crystal	space group	system	theory	remark	result
MnGaGe	P4/nmm, tetragonal	Zr_Mn center, 1 in 8	r2SCAN	-	substitution energy -0.4 eV
Ir4AgRh2	Amm2	-	r2SCAN+SOC	doubtful: it includes the strain energy of another functional's geometry	energy of formation 0.2 eV per atom
Ba2SrCaO4	P4/mmm	-	r2SCAN	-	mean electron mass 0.53 electron masses
rock salt tin monoselenide	-	Cu_Sn center, 1 in 16	r2SCAN+rVV10+SOC	doubtful: the cells may differ in a second way, such as a distortion that only some of them made, so their differences needn't come from the stated change	substitution energy 0.7 eV
scheelite lutetium orthovanadate	-	Pt_V center, 1 in 4	r2SCAN+D3(BJ)-ATM	-	net spin moment of the cell 1 μB; largest spin moment on one atom 0.346 μB
iron(II) tantalate (FeTa2O6)	C2/m, monoclinic	(010) face, 7.5 Å film	r2SCAN	-	ionization potential 3.7 eV
Sc3Co2Al4	P-6, hexagonal	neutral Al_Sc center, 27-atom cell, from the pure elements	MACE-MPA-0 (machine-learned potential)	-	defect formation energy 0.6 eV
BaRh4Si4	I4/m, tetragonal	-	r2SCAN	-	density of states within about 0.4 eV of the Fermi level 0.324 states/eV per atom